NbZn16 (Cmcm) by RPBE//rev-vdW-DF2 (remark: not checked against measurements) -> harmonic free energy of formation at 200 °C -0.020 eV/atom, harmonic free energy of formation at 300 °C -0.018 eV/atom, harmonic free energy of formation at 400 °C -0.016 eV/atom